| Crystal | Space group | Theory | Remark | Excess enthalpy over a mechanical mixture of I4mm SrZn2GaGe and I4mm SrZn2GaPb [meV atom⁻¹] |
|---|---|---|---|---|
| Sr3Zn6Ga3PbGe2 | Fmm2, #42 | LDA | doubtful: it includes the strain energy of another functional's geometry | -0.871 |